Computed values

Er$_4$WN$_4$ (erbium tungsten nitride) (space group P4/nmm, No. 129), (110) face by r²SCAN -> surface energy σ 1.4 J/m²
Tl3NdSe3 (space group P21/m), (201) surface by r2SCAN+rVV10 -> surface energy σ 0.2 J/m²
Na$_3$Be$_2$ZnP$_3$ (sodium beryllium zinc phosphide) (space group P$\bar{6}$2m, No. 189), (10$\bar{1}$2) face by r²SCAN -> surface energy σ 0.7 J/m²
TaW2Co2NiB3 (space group Pnma), (100) surface, no spin by r²SCAN -> surface energy σ 3.9 J/m²
(100) AcBrS surface (space group P2$_1$/c, No. 14) by r2SCAN+rVV10 -> surface energy σ 0.4 J/m²
Na$_2$ScInS$_4$ (sodium scandium indium sulfide) (space group R$\bar{3}$m, No. 166), (01$\bar{1}$8) face by r2SCAN+rVV10 -> surface energy σ 0.5 J/m²
Ca2HfO4 (space group Pbam), (130) surface by r²SCAN -> surface energy σ 1.3 J/m²
Ti2ZnAl (space group P4/mmm), (102) surface by GGA-PBEsol -> surface energy σ 1.9 J/m²
LiCa$_7$Cu$_8$O$_{16}$ (lithium calcium copper oxide) (space group Cm, No. 8), (112) face by r²SCAN -> surface energy σ 1.1 J/m²
(011) O$_5$SbTa surface (space group P2$_1$/c, No. 14) by r²SCAN -> surface energy σ 1.2 J/m²
Ta2Au6Al (space group C2/m), (20-1) surface by r²SCAN -> surface energy σ 1.3 J/m²
CdZn$_2$S$_3$ (cadmium zinc sulfide) (space group Cmc2$_1$, No. 36), (100) face by r²SCAN -> surface energy σ 0.5 J/m²